According to r2SCAN with a full core hole, an O atom (neighbours In at 2.13 Å (which has 5 O), Ga at 2.17 Å (5 O), In at 2.21 Å (5 O), In at 2.25 Å (6 O); 2.35 Å from the defect) at an O vacancy (charge +2; the missing O was bonded to 3 In and 1 Zn; nearest metals In at 2.2 Å, In at 2.4 Å, Zn at 2.5 Å, In at 2.5 Å and Zn at 3.1 Å) in amorphous InGaZnO4 (1 eV broadening, energy scale calibrated to ZnO's measured peak) (remark: not checked against measurements; a learned potential made the glass) has a X-ray absorption cross-section σ at O K-edge peak 1 of 2 of 1.05 Mb and an oxygen K-edge photoabsorption cross section at peak 2 of 2 of 0.77 Mb.